DFT results

WCoB [Pnma] / r²SCAN (remark: metallic, and in good metals electrons carry most of the heat) / bulk over shear modulus: 1.66 / longitudinal sound speed: 6.80 km/s / transverse sound speed: 3.93 km/s / mean sound speed: 4.36 km/s / Debye temperature: 601 K / minimum lattice thermal conductivity: 1.7 W/(m K)
Li6Np2O7 [P-1] / r²SCAN+U / energy above hull: 34 meV/atom / density: 5.63 g/cm³